DFT results

When substitutional Co on the Cu site (Co_Cu) in PdCu2In (space group P4/mmm, #123) (1 of 16 replaced) is calculated with r2SCAN, the substitution energy is 0.48 eV. When the (100) surface of Zr6MoRh (space group I4/mmm, #139) (t_film = 9.3 Å) is calculated with r2SCAN, the work function is 3.95 eV. We ran SOGGA on Ti5V3C2N2 (space group Cm, #8) (remark: doubtful: it includes the strain energy of another functional's geometry) and found that its energy of formation is -0.99 eV per atom. When substitutional Sn on the Ta site (Sn_Ta) (3-fold site) in hexagonal perovskite Ba5Ta4O15 (1 of 4 replaced) is calculated with optB86b-vdW, the net spin moment of the cell is 1.001 μB and the largest spin moment on one atom is 0.278 μB. We ran r2SCAN on the (010) surface of scandium dioxide (space group C2/m, #12) (t_film = 8.4 Å) and found that its surface energy is 1.58 J/m². We ran PBEsol on the (010) surface of osmium ditelluride (space group Pnnm, #58) (t_film = 6.4 Å) (remark: doubtful: the gap is so narrow that the bands may be crossed or inverted) and found that its computed band gap is 0.06 eV. We ran PBEsol on Cu substituting for Mg (site 2 of 2) in MgTiSiO5 (space group P1) (1 in 4) and found that its lattice constant a is 5.135 Å, its lattice constant b is 5.369 Å, its lattice constant c is 7.019 Å, its mean distance from the doped site to its 5 nearest neighbours is 2.084 Å and its change in volume per atom is -0.154 %. We ran PBEsol on Si substituting for As in Ta5As2P3 (space group P-6m2) (1 in 6) (remark: doubtful) and found that its density of states within about 0.4 eV of the Fermi level is 0.326 states/eV per atom. We ran PBEsol on a (11-20) film of NiF3 (about 10 Å thick, with H for the outermost F) and found that its largest spin moment on one atom is 0.862 μB. We ran HSE12 on the (001) surface of SrY2F8 (space group C2) (10.3 Å film) and found that its ionization potential is 10.13 eV. When the (10-11) surface of Mo6Ni7 (space group R-3m) (8.0 Å film) is calculated with r²SCAN+rVV10, the surface energy is 3.30 J/m². When Re substituting for Mo in MoPt2Cu (space group P4/mmm) (1 in 8) is calculated with HSE06, the density of states within about 0.4 eV of the Fermi level is 0.416 states/eV per atom. When a neutral La vacancy (V_La) (16-fold site) in La2Pd5Zn2 (space group P4/mmm, #123) (36 atoms/cell) is calculated with HSEsol, the density of states within about 0.4 eV of the Fermi level is 0.304 states/eV per atom. When K2PbSnGeSe4 (space group Cm, #8) is calculated with mBEEF, the volume is 30.2 Å³ per atom. When the (311) surface of Po (space group Pm-3m) (6.0 Å film) is calculated with LDA (remark: doubtful: it includes the strain energy of another functional's geometry), the surface energy is 0.47 J/m². We ran r2SCAN on substitutional Cl on the Se site (Cl_Se) (site 2 of 2) in ordered CdS0.5Se0.5 (space group P-1, #2) (1 of 9 replaced) and found that its computed widest gap near the Fermi level is 0.332 eV and its computed gap between filled and empty levels is 0.000 eV. When Al4NPAs2 (space group I-42m, #121) is calculated with PBEsol, the volume is 18.4 Å³ per atom. We ran HSE06 on a neutral N vacancy (next to 3 Ga, 1 In and 2 Sc) in ScInGa2N4 (space group C2/m) (32-atom cell) and found that its computed widest gap near the Fermi level is 1.551 eV and its computed gap between filled and empty levels is 0.000 eV. When neutral H at an interstitial site (H_i) in Ti2RuAl3 (space group P63/mmc, #194) (pure-element reservoirs, 36-atom supercell) is calculated with r2SCAN, the defect formation energy is -0.13 eV. We ran r2SCAN on Mg3Sc5MnSi6 (space group C2/m, #12) (large pair separation) and found that its shortest distance between the two Mn atoms is 5.197 Å. We ran rVV10 on substitutional Al on the Si site (Al_Si) in SiBiSe3 (space group R-3, #148) (1 of 6 replaced) and found that its substitution energy is -0.19 eV. When Ti2SnS4Te2 (space group Cm, #8) is calculated with rVV10, the mean distance from Ti to its 5 nearest neighbours is 2.558 Å and the mean distance from Sn to its 5 nearest neighbours is 2.637 Å. When the (010) surface of strontium trisulfide (space group Aea2, #41) (t_film = 8.1 Å) is calculated with HISS, the ionization potential is 6.02 eV. When substitutional Sb on the Al site (Sb_Al) (6-fold site) in Cu2Al3 (space group P-3m1, #164) (1 of 18 replaced) is calculated with MN15-L, the density of states within about 0.4 eV of the Fermi level is 0.248 states/eV per atom. When antiperovskite Mn4N (space group Pm-3m) is calculated with PBEsol, the density of states within about 0.4 eV of the Fermi level is 0.940 states/eV per atom and the spin polarisation near the Fermi level is 44.25 %. We ran SCAN+rVV10 on Mn2Fe3Ni2 (space group C2/m) (remark: not the ground state; doubtful: it includes the strain energy of another functional's geometry) and found that its energy of formation is 0.28 eV per atom. We ran r²SCAN+D3(BJ) on TiPtTe4 (space group P-3m1, #164) and found that its density of states within about 0.4 eV of the Fermi level is 0.470 states/eV per atom. We ran LDA on the (101) surface of Ca3Ag2Zn (space group P4/mmm, #123) (t_film = 6.9 Å) (remark: doubtful: it includes the strain energy of another functional's geometry) and found that its surface energy is 1.15 J/m². When a thin film exposing the (110) face of SrSc4Zn5 (approximately 7 Å thick, indexed in the ordered unit cell, with Ca on the outermost Sr sites) is calculated with r2SCAN, the work function is 3.77 eV. We ran vdW-DF-cx on HfNbSn (space group I4/mmm, #139) (remark: doubtful: it includes the strain energy of another functional's geometry) and found that its energy of formation is -0.30 eV per atom. We ran PBEsol on substitutional In on the Zn site (In_Zn) in Ba3Zn2P4 (space group C2/m, #12) (1 of 8 replaced) and found that its substitution energy is 0.36 eV. We ran PBEsol on the (110) surface of Ta5Mn4Fe (space group P4/mmm, #123) (t_film = 8.6 Å) and found that its net moment is 0.17 μB per atom.